missing O atom with S added, near the boundary of amorphous Al2O3 on amorphous InGaZnO4, 0.2 Å into the amorphous InGaZnO4 from interface 1 by DFT (r2SCAN) (remark: one site in one model; a metastable level in HSE06; the glass itself may hold the carrier; its depth differs with its charge; the same calculation in HSE06 missed its lab check) => (+3/+2) charge transition level above the VBM of amorphous InGaZnO4 0.43 eV
near-interface N_O in an a-SiO2/a-InGaZnO4 stack, 3.0 Å into the amorphous InGaZnO4 from interface 1 by hybrid DFT (HSE06) (remark: one site in one model; one charge is only metastable; the glass itself may hold the carrier; includes a wider rearrangement of the stack; an unsure charge correction; its depth differs with its charge; this method missed its lab check) => (+4/+3) charge transition level above the VBM of amorphous InGaZnO4 2.63 eV